Computed values

ωB97M-V//r2SCAN+rVV10 predicts that the reaction [C11H19O2]* + Hf(NMe2)4 → NMe2* + [C11H19O2]Hf(NMe2)3 (Hf(NMe2)4 = tetrakis(dimethylamido)hafnium) at a full inhibitor layer of 2,2,6,6-tetramethyl-3,5-heptanedione (enol) (bound by Hthd + OH* → C11H19O2* + H2O; 1.4 per nm²) on a-SiO2 (4.1 OH/nm²) (supercell area of 1.45 nm²) (remark: not checked against measurements; a higher saddle may lie on the way; one patch of a glass that a learned potential made; the reference layer relaxed to a lower form; the slab has a lower form) has a transition-state energy (relative to the separated reactants) of 2.12 eV and an activation barrier (from the adsorbed state) of 3.13 eV.
RPBE//r2SCAN+rVV10 predicts that the reaction NiCp2 → Ni(C5H5)* + C5H5* (NiCp2 = bis(cyclopentadienyl)nickel) on pristine Ru(0001) (supercell area of 1.01 nm²) (remark: r2SCAN+rVV10 missed its lab check on barriers; a higher saddle may lie on the way; crowded by its periodic images) has a transition-state energy (relative to the separated reactants) of -0.66 eV.
HSE06-D3(BJ)//r2SCAN+rVV10 gives the reaction O-H* + HfCp(NMe2)3 → O-Hf(C5H5)(NMe2)2* + HNMe2 (HfCp(NMe2)3 = (cyclopentadienyl)tris(dimethylamido)hafnium) at a full inhibitor layer of ethanol (bound by EtOH + OH* → C2H5O* + H2O; 5.9 per nm²), less one molecule per cell, on a-HfO2 (6.7 OH/nm²) (supercell area of 1.19 nm²) (remark: not checked against measurements; one patch of a glass that a learned potential made) a transition-state energy (relative to the separated reactants) of 1.23 eV, an activation barrier (from the adsorbed state) of 2.25 eV, a shift of the transition-state energy by the inhibitor (inhibited less uninhibited surface, each at its best site) of 2.98 eV, a reaction energy (from the separated reactants to the adsorbed products) of 1.20 eV and a reaction energy (from the separated reactants to the separated products) of 0.06 eV.
optB88-vdW//r2SCAN+rVV10 predicts that the reaction SiMe2(nOct)(NMe2) → SiMe2(nOct)* + NMe2* (SiMe2(nOct)(NMe2) = (dimethylamino)dimethyl(octyl)silane) on a-Al2O3 (7.2 OH/nm²) (supercell area of 2.22 nm²) (remark: r2SCAN+rVV10 missed its lab check on barriers; a lower path may exist; one patch of a glass that a learned potential made; the slab has a lower form) has a transition-state energy (relative to the separated reactants) of 0.03 eV.
optB88-vdW//r2SCAN+rVV10 gives the reaction HfI4 → HfI3* + I* at a full inhibitor layer of acetylacetone (enol) (bound by Hacac → C5H7O2* + ½ H2; 2.7 per nm²), less one molecule per cell, on pristine W(110) (supercell area of 1.48 nm²) (remark: not checked against measurements) a transition-state energy (relative to the separated reactants) of -2.49 eV, an activation barrier (from the adsorbed state) of 0.55 eV, a shift of the transition-state energy by the inhibitor (inhibited less uninhibited surface, each at its best site) of 1.98 eV and a reaction energy (from the separated reactants to the adsorbed products) of -2.61 eV.
r2SCAN+rVV10 predicts that the reaction [C4H10O3Si]H* + RuO4 → [C4H10O3Si]ORuO2(OH)* at a full inhibitor layer of butyltrihydroxysilane (bound by Si(nBu)(OH)3 + NH2* → SiC4H11O3* + NH3; 3.4 per nm²), less one molecule per cell, on amorphous Si3N4 with 4.3 NH2 and 4.3 NH per nm² (1.16 nm² cell) (remark: not checked against measurements; its edge-sharing tetrahedra may be unusually reactive; one patch of a glass that a learned potential made; the reference layer relaxed to a lower form; the slab has a lower form) has a transition-state energy (relative to the separated reactants) of 0.50 eV, an activation barrier (from the adsorbed state) of 1.34 eV and a reaction energy (from the separated reactants to the adsorbed products) of -1.10 eV.
ωB97M-V//r2SCAN+rVV10 predicts that the reaction O-H* + MoO2Cl2 → O-MoO2Cl* + HCl at a full inhibitor layer of butylphosphonic acid (bound by BuPO3H2 + OH* → PC4H10O3* + H2O; 4.7 per nm²), less one molecule per cell, on a-Ta2O5 (4.7 OH/nm²) (supercell area of 1.27 nm²) (remark: not checked against measurements; one patch of a glass that a learned potential made; the reference layer relaxed to a lower form; the slab has a lower form) has a transition-state energy (relative to the separated reactants) of 0.76 eV, an activation barrier (from the adsorbed state) of 2.06 eV, a shift of the transition-state energy by the inhibitor (inhibited less uninhibited surface, each at its best site) of 1.88 eV, a reaction energy (from the separated reactants to the adsorbed products) of -0.22 eV and a reaction energy (from the separated reactants to the separated products) of -0.02 eV.
r2SCAN+rVV10 predicts that the reaction Ru(EtCp)2 → C14H17Ru* + H* (by C-H scission; Ru(EtCp)2 = bis(ethylcyclopentadienyl)ruthenium) at a full inhibitor layer of ethanol (bound by EtOH → C2H5O* + ½ H2; 5.9 per nm²), less one molecule per cell, on pristine Mo(110) (supercell area of 1.54 nm²) (remark: not checked against measurements; the reference layer relaxed to a lower form) has a transition-state energy (relative to the separated reactants) of 0.50 eV, an activation barrier (from the adsorbed state) of 1.23 eV, a shift of the transition-state energy by the inhibitor (inhibited less uninhibited surface, each at its best site) of 3.60 eV and a reaction energy (from the separated reactants to the adsorbed products) of -0.76 eV.